Computed values

| Compound | Space group | Case | Functional | Remark | Result | observed |
|---|---|---|---|---|---|---|
| 1T-SiTe2 | P-3m1 | aluminum incorporated on the silicon sublattice (Al_Si), 6.25% Al | r²SCAN+D3(BJ) | - | DOS near EF (about ±0.4 eV) 0.411 states/eV per atom | - |
| Cu6ZnGa | P-6m2 | silicon incorporated on the gallium sublattice (Si_Ga), 1 in 6 | DFT (r2SCAN) | - | DOS near EF (about ±0.4 eV) 0.283 states/eV per atom | - |
| Pt4GaSi | P4/mmm | - | DFT (PBEsol) | - | DOS near EF (about ±0.4 eV) 0.196 states/eV per atom | - |
| Y4ZnAl3 | P4/mmm | Hf substituting for Y (next to 4 Al and 4 Zn), 6.25% Hf | DFT-LDA | - | DOS near EF (about ±0.4 eV) 0.675 states/eV per atom | - |
| Sr2BiF2 | I4/mmm | neutral strontium vacancy (V_Sr), 25-atom cell | hybrid DFT (HSE06) | - | DOS near EF (about ±0.4 eV) 0.139 states/eV per atom | - |
| Cr3Si-type Mo3Si | - | cobalt incorporated on the molybdenum sublattice (Co_Mo), 1 in 24 | DFT-LDA | - | DOS near EF (about ±0.4 eV) 0.567 states/eV per atom; M_tot per cell 0.000 μ_B; maximum atom-resolved spin moment 0.000 μ_B | - |
| AuAl | Pnma | - | rev-vdW-DF2 | - | DOS near EF (about ±0.4 eV) 0.241 states/eV per atom | - |
| Ta3Cu | Pm-3n | - | r²SCAN+SOC | - | DOS near EF (about ±0.4 eV) 1.090 states/eV per atom | - |
| Heusler TiCu2Al | - | vanadium incorporated on the titanium sublattice, 12.5% V | DFT (PBEsol) | - | DOS near EF (about ±0.4 eV) 0.523 states/eV per atom; spin polarization ratio near the Fermi energy 11.96 %; M_tot per cell 1.021 μ_B; maximum atom-resolved spin moment 1.044 μ_B | - |
| RhAuSn2 | P-3m1 | Ru substituting for Rh, 1 in 9 | DFT (r2SCAN) | - | DOS near EF (about ±0.4 eV) 0.449 states/eV per atom | - |
| Zr7C3N4 | C2/m | - | hybrid DFT (HSE06) | - | DOS near EF (about ±0.4 eV) 0.213 states/eV per atom | - |
| Au3Ag7Zn | P3 | neutral zinc-on-silver antisite defect (Zn_Ag) (next to 9 Ag and 3 Au), 33-atom cell | r²SCAN+SOC | doubtful | DOS near EF (about ±0.4 eV) 0.253 states/eV per atom | - |
| V7Pd | Im-3m | - | optB88-vdW | doubtful: the average over energy may be far from the value at the Fermi level itself, and can even change the other way | DOS near EF (about ±0.4 eV) 1.311 states/eV per atom | - |
| Hf5Si4 | P4_12_12 | arsenic incorporated on the silicon sublattice (As_Si) (site 1 of 2), 1 in 16 | HISS | - | DOS near EF (about ±0.4 eV) 0.380 states/eV per atom | - |
| Ta3Ti2V2C7 | R-3m | germanium incorporated on the carbon sublattice (Ge_C) (next to 3 Ta and 3 Ti), 4.76% Ge | OFR2 | - | DOS near EF (about ±0.4 eV) 0.368 states/eV per atom | - |
| Sr2PdNi3Sn4 | P-4m2 | - | r²SCAN+rVV10 | - | DOS near EF (about ±0.4 eV) 0.580 states/eV per atom | - |
| Ba2Nb5O9 | P4/mmm | gold incorporated on the niobium sublattice (Au_Nb) (5-fold site), 1 in 10 | hybrid DFT (HSE06) | - | DOS near EF (about ±0.4 eV) 0.085 states/eV per atom | - |
| HfPdZn4 | P4/mmm | neutral palladium-on-zinc antisite defect (Pd_Zn) (13-fold site), 24-atom cell | HSE03 | - | DOS near EF (about ±0.4 eV) 0.414 states/eV per atom | - |
| Ti3Sn | Pm-3m | iron incorporated on the titanium sublattice (Fe_Ti), 1 in 24 | DFT (PBEsol) | - | DOS near EF (about ±0.4 eV) 1.404 states/eV per atom; spin polarization ratio near the Fermi energy -0.47 %; M_tot per cell 3.583 μ_B; maximum atom-resolved spin moment 2.270 μ_B | - |
| SrPd3Cu2 | P6/mmm | - | DFT (r2SCAN) | - | DOS near EF (about ±0.4 eV) 0.460 states/eV per atom | - |
| LaY4Cu5 | P4/mmm | Lu substituting for Y (site 2 of 2), 1 in 16 | DFT (r2SCAN) | - | DOS near EF (about ±0.4 eV) 0.688 states/eV per atom | - |
| U3Bi4 | I-43d | - | DFT-LDA | - | DOS near EF (about ±0.4 eV) 2.965 states/eV per atom; spin polarization ratio near the Fermi energy 81.91 %; maximum atom-resolved spin moment 1.912 μ_B | ordered moment 2.31 μB (Th3P4 type, for U, U5-6 sites, net moment along [001]) |
| Zr2CuTe4 | I4_1/amd | - | hybrid DFT (HSE06) | - | DOS near EF (about ±0.4 eV) 0.400 states/eV per atom | - |
| ZrPS | C2/m | - | DFT (PBEsol) | - | DOS near EF (about ±0.4 eV) 0.182 states/eV per atom | - |
| Ta2W3S5Se5 | Cm | phosphorus incorporated on the selenium sublattice (P_Se) (site 1 of 5), 1 in 15 | optB86b-vdW | - | DOS near EF (about ±0.4 eV) 0.335 states/eV per atom | - |
| WTi2C2Si | P6_3/mmc | antimony incorporated on the silicon sublattice (Sb_Si), 1 in 8 | r²SCAN+SOC | - | DOS near EF (about ±0.4 eV) 0.447 states/eV per atom | - |
| Ba2SrAu3In9 | Fmm2 | - | hybrid DFT (HSE06) | - | DOS near EF (about ±0.4 eV) 0.360 states/eV per atom | - |
| Ti2PtGe2 | P4/mbm | - | rev-vdW-DF2 | - | DOS near EF (about ±0.4 eV) 0.715 states/eV per atom | - |
| Zr3V3C | Fd-3m | boron incorporated on the carbon sublattice (B_C), 1 in 4 | vdW-DF2 | - | DOS near EF (about ±0.4 eV) 1.280 states/eV per atom | - |
| HfWC | P31m | neutral tungsten-on-hafnium antisite defect (W_Hf), 27-atom cell | DFT (r2SCAN) | - | DOS near EF (about ±0.4 eV) 0.370 states/eV per atom | - |
| Pd3Pt9Al4 | Amm2 | - | WC | - | DOS near EF (about ±0.4 eV) 0.570 states/eV per atom | - |
| Hf3TaSe8 | P-3m1 | neutral tantalum-on-hafnium antisite defect (Ta_Hf) (site 2 of 2), 36-atom cell | DFT-LDA | - | DOS near EF (about ±0.4 eV) 0.339 states/eV per atom | - |